{"compound": "triclinic MgSc₂NbO₅N", "space_group": "P1, No. 1", "method": "DFT (r2SCAN)", "computed electronic band gap [eV]": 3.64}
{"compound": "rhombohedral CuMgCrTe₃", "space_group": "R3m, No. 160", "method": "r²SCAN+rVV10", "computed electronic band gap [eV]": 0.00}
{"compound": "cubic Sr₈ScAl₃Ru₄O₂₄", "space_group": "Pm3̄m, No. 221", "method": "hybrid DFT (HSE06)", "computed electronic band gap [eV]": 1.76}
{"compound": "rhombohedral BC₂N", "space_group": "R3m, No. 160", "method": "DFT (r2SCAN)", "computed electronic band gap [eV]": 4.17, "observed": "BC2N (phase not stated): band gap = 2.0 eV"}
{"compound": "rhombohedral Fe₃TaO₇", "space_group": "R3̄m, No. 166", "method": "r²SCAN+U+rVV10", "computed electronic band gap [eV]": 1.27}
{"compound": "rhombohedral AgTiO₂", "space_group": "R3̄m, No. 166", "method": "r²SCAN+U", "computed electronic band gap [eV]": 0.00}
{"compound": "rhombohedral GeSb₂S₄", "space_group": "R3̄m, No. 166", "method": "hybrid DFT (HSE06)", "computed electronic band gap [eV]": 0.79}
{"compound": "triclinic MoPO₄", "space_group": "P1̄, No. 2", "method": "r²SCAN+U", "computed electronic band gap [eV]": 3.73}
{"compound": "tetragonal Sr₂MnCrAsO₃", "space_group": "P4/nmm, No. 129", "method": "hybrid DFT (HSE06)", "computed electronic band gap [eV]": 1.38}
{"compound": "SrTeSe2", "space_group": "Aea2", "method": "hybrid DFT (HSE06)", "computed electronic band gap [eV]": 0.91}
{"compound": "monoclinic SrY₂S₄", "space_group": "C2/m, No. 12", "method": "hybrid DFT (HSE06)", "computed electronic band gap [eV]": 3.17, "observed": "SrY2S4 (orthorhombic, Pnma): band gap = 3.1 eV"}
{"compound": "hexagonal Sc₃RhB₂", "space_group": "P6₃/mmc, No. 194", "method": "DFT (r2SCAN)", "computed electronic band gap [eV]": 0.00}
{"compound": "TlAlTe2", "space_group": "I-42d", "method": "hybrid DFT (HSE06)", "computed electronic band gap [eV]": 2.34}
{"compound": "PtTi2Te4", "space_group": "P2/m", "method": "r²SCAN+rVV10", "computed electronic band gap [eV]": 0.00}
{"compound": "orthorhombic Pb₂HgF₆", "space_group": "Cmce, No. 64", "method": "DFT (r2SCAN)", "computed electronic band gap [eV]": 3.11}
{"compound": "monoclinic MnOs₂O₆", "space_group": "C2/m, No. 12", "method": "hybrid DFT (HSE06)", "computed electronic band gap [eV]": 0.00}
{"compound": "Hf2GeO2", "space_group": "P21/m", "method": "DFT (r2SCAN)", "computed electronic band gap [eV]": 0.00}
{"compound": "orthorhombic Na₄CdO₃", "space_group": "Imm2, No. 44", "method": "hybrid DFT (HSE06)", "computed electronic band gap [eV]": 2.63}
{"compound": "monoclinic Ag₄ZnS₃", "space_group": "P2₁, No. 4", "method": "r²SCAN+rVV10", "computed electronic band gap [eV]": 0.46}
{"compound": "Fe2AlVO6", "space_group": "R3", "method": "r²SCAN+U", "computed electronic band gap [eV]": 0.94}
{"compound": "monoclinic AuSbTe₃", "space_group": "P2₁/m, No. 11", "method": "r²SCAN+rVV10", "computed electronic band gap [eV]": 0.00}
{"compound": "rhombohedral Tb₆OsO₁₂", "space_group": "R3̄, No. 148", "method": "hybrid DFT (HSE06)", "remark": "4f levels left out", "computed electronic band gap [eV]": 1.38}
{"compound": "trigonal CoAg₆Sn", "space_group": "P31m, No. 157", "method": "DFT (r2SCAN)", "computed electronic band gap [eV]": 0.00}
{"compound": "tetragonal Mn₃O₄", "space_group": "I4₁/amd, No. 141", "method": "r²SCAN+U", "computed electronic band gap [eV]": 1.44}